Computed values

BeCo (space group Pm-3m), (110) surface, 11.0 Å film | DFT (PBE) | mean distance to the closest neighbouring atom: 2.231 Å | film thickness t from the outermost nuclear positions: 9.232 Å | minimum atomic pair distance r_min: 2.217 Å
TaPbS2(11-20) surface (space group No. 194), 8.2 Å thick layer | DFT-LDA | mean distance to the closest neighbouring atom: 2.503 Å | film thickness t from the outermost nuclear positions: 6.736 Å | minimum atomic pair distance r_min: 2.336 Å
LaYO3(11-20) surface (space group No. 156), 7.6 Å thick layer | DFT (PBEsol) | mean distance to the closest neighbouring atom: 2.209 Å | film thickness t from the outermost nuclear positions: 5.932 Å | minimum atomic pair distance r_min: 2.133 Å
C49 HfSi2(0 0 1) surface (space group No. 63), 3.6 Å thick layer | DFT (PBEsol) | mean distance to the closest neighbouring atom: 2.492 Å | film thickness t from the outermost nuclear positions: 2.121 Å | minimum atomic pair distance r_min: 2.371 Å
ZrTaB2(10-10) surface (space group No. 166), 4.8 Å thick layer | DFT (PBE) | mean distance to the closest neighbouring atom: 2.095 Å | film thickness t from the outermost nuclear positions: 4.239 Å | minimum atomic pair distance r_min: 1.777 Å
AgCuS(0 1 0) surface (space group No. 62), 7.9 Å thick layer | DFT (PBEsol) | mean distance to the closest neighbouring atom: 2.259 Å | film thickness t from the outermost nuclear positions: 6.755 Å | minimum atomic pair distance r_min: 2.133 Å
cotunnite (PbCl2) (space group Pnma), (010) surface, 6.7 Å film | DFT (PBEsol) | mean distance to the closest neighbouring atom: 2.796 Å | film thickness t from the outermost nuclear positions: 7.001 Å | minimum atomic pair distance r_min: 2.681 Å
CoNi3(1 0 0) surface (space group No. 139), 6.9 Å thick layer | DFT (PBEsol) | mean distance to the closest neighbouring atom: 2.389 Å | film thickness t from the outermost nuclear positions: 5.117 Å | minimum atomic pair distance r_min: 2.367 Å